Calculated properties

At the PBEsol level, Yb4Ni8Sn3Pb in P4/mmm shows an energy of formation of -0.20 eV per atom.

At the r2SCAN level, TlCuBiCl6 in C2 shows an energy of formation of -1.02 eV per atom.

At the PBEsol level, Mg2Sc2Ag3 in R-3m shows an energy of formation of -0.20 eV per atom.

At the rev-vdW-DF2 level, Zr2SnTiTe8 in C2/m shows an energy of formation of -0.60 eV per atom.